First-principles data

At the DFT-r2SCAN level, UHfN2 (space group R-3m) shows a N 2p orbital occupancy per atom of 3.9 and an occupied N 2p band centre relative to EF of -4.67 eV.
According to r²SCAN+rVV10, VTe2 (vanadium ditelluride) (space group C2/m) has an average V Bader charge of 1.12 e and an average Te Bader charge of -0.56 e.
According to r²SCAN+rVV10, K2AgPS4 (space group P-1) has a stiffness matrix element C11 of 48.2 GPa, a stiffness matrix element C12 of 18.1 GPa, a stiffness matrix element C13 of 14.2 GPa, a stiffness matrix element C22 of 43.4 GPa, a stiffness matrix element C23 of 13.8 GPa and a stiffness matrix element C33 of 38.3 GPa.
According to DFT-r2SCAN, Ba3Sr2Ag2 (space group C2/m) has a minimum strontium–silver bond distance d_min of 3.30 Å and a minimum barium–silver bond distance d_min of 3.47 Å.
At the r²SCAN+rVV10 level, MgInGaSe4 (space group I-4) shows a principal EFG component Vzz at the Se site of -20.7 ×10²¹ V/m² and a quadrupole asymmetry parameter for selenium of 0.65.
According to r²SCAN+U, FeOF (iron oxyfluoride) (space group Pmn21) has a first-order pressure coefficient of the electronic gap of 0.4 meV/GPa, a computed band gap volume deformation potential of -0.06 eV, a computed slope of the minimum direct gap vs. ln(V/V0) of -0.24 eV, a slope of ln(magnetic moment) vs. ln(volume) of 0.12 and a K of 150 GPa.
At the r²SCAN+U level, Cs3CeF6 (space group Fm-3m) shows an average Cs Bader charge of 0.93 e, an average Ce Bader charge of 2.27 e and an average F Bader charge of -0.84 e.
At the r²SCAN+rVV10 level, C10H14N8O5 (space group Pmmn) shows a minimum hydrogen–oxygen bond distance d_min of 0.97 Å, a minimum hydrogen–nitrogen bond distance d_min of 1.03 Å, a minimum carbon–hydrogen bond distance d_min of 1.09 Å, a minimum carbon–oxygen bond distance d_min of 1.23 Å and a minimum carbon–nitrogen bond distance d_min of 1.35 Å.
According to DFT-HSE06, Y6BiSb3As2 (space group C2/m) has a computed energy gap of 0.00 eV.
At the DFT-r2SCAN level, Sc8Se (space group P-62m) shows an orbital-resolved DOS at EF for Sc 3d (eV⁻¹ per Sc atom) of 1.09 and an orbital-resolved DOS at EF for Se 4p (eV⁻¹ per Se atom) of 0.057.
According to DFT-r2SCAN, La2CrAl3 (space group P63/mmc) has a V/N of 22.5 Å3/atom.
At the DFT-r2SCAN level, TaRu5 (space group P-62m) shows a principal EFG component Vzz at the Ta site of -2.46 ×10²¹ V/m², a quadrupole asymmetry parameter for tantalum of 0.00, a Ta NQCC (absolute value) of 189 MHz and a highest ν_NQR(Ta) of 40.5 MHz.
At the DFT-r2SCAN level, AgScS2 (space group R-3m) shows a me* of 1.50 mₑ.
At the r²SCAN+rVV10 level, La4GeSb2Te (space group P2/m) shows an E_form of -1.49 eV atom⁻¹.
At the DFT-r2SCAN level, Co2NiGe2 (space group Pmma) shows a stiffness matrix element C11 of 354 GPa, a stiffness matrix element C12 of 108 GPa, a stiffness matrix element C13 of 104 GPa, a stiffness matrix element C22 of 336 GPa, a stiffness matrix element C23 of 136 GPa and a stiffness matrix element C33 of 339 GPa.
According to r²SCAN+rVV10, Sc3SbTe2 (space group C2/c) has a Re(ε) at 633 nm of 5.2 and an ε″(633 nm) of 6.4.
At the DFT-r2SCAN level, RbInP2O7 (rubidium indium pyrophosphate) (space group P21/c) shows a me* (DOS) of 0.52 mₑ, a conduction band effective density of states Nc at 300 K of 9.3e+18 cm⁻³, a ΔE to next CB of 1.09 eV, a mh of 5.7 mₑ, a hole DOS effective mass of 5.6 mₑ and an effective density of states in the valence band at 300 K of 3.3e+20 cm⁻³.
At the DFT-r2SCAN level, NaNb3O8 (sodium triniobate) (space group Ibam) shows a principal EFG component Vzz at the Na site of 0.70 ×10²¹ V/m², a quadrupole asymmetry parameter for sodium of 0.33, a Na NQCC (absolute value) of 1.75 MHz and a highest ν_NQR(Na) of 0.891 MHz.
At the DFT-r2SCAN level, HfTa2B6 (space group P6/mmm) shows a ħω_p of 7.64 eV, a root-mean-square Fermi velocity of 9.35 ×10⁵ m/s, an electrical resistivity times electron MFP of 8.08 ×10⁻¹⁶ Ω m², a minimum unscreened plasma frequency of 7.55 eV, a plasma frequency along the direction where it is highest of 7.83 eV and a ρλ product along the best axis of 7.60 ×10⁻¹⁶ Ω m².
At the r²SCAN+U level, Rb3Tl3PuBr8 (space group R-3m) shows an E_form of -1.56 eV atom⁻¹.
At the r²SCAN+rVV10 level, Th3P4-type Th3Sb4 shows a Th 6d orbital occupancy per atom of 2.7, a Th 5f orbital occupancy per atom of 0.5, a centre of gravity of the occupied Th 5f states with respect to the top of the valence band of -1.31 eV, a Sb 5s orbital occupancy per atom of 1.5, a centre of gravity of the occupied Sb 5s states with respect to the top of the valence band of -9.00 eV and a Sb 5p orbital occupancy per atom of 3.5.
At the DFT-r2SCAN level, LaCuAsP (space group Imm2) shows a principal EFG component Vzz at the P site of 10.1 ×10²¹ V/m² and a quadrupole asymmetry parameter for phosphorus of 0.59.
At the DFT-r2SCAN level, Ca3RhIn (space group Fmmm) shows a ħω_p of 3.81 eV, a root-mean-square Fermi velocity of 5.05 ×10⁵ m/s, an electrical resistivity times electron MFP of 18.5 ×10⁻¹⁶ Ω m², a minimum unscreened plasma frequency of 2.86 eV, a plasma frequency along the direction where it is highest of 5.18 eV and a ρλ product along the best axis of 11.4 ×10⁻¹⁶ Ω m².
According to DFT-r2SCAN, La2CuAu (space group P21/m) has an E_form of -0.52 eV atom⁻¹.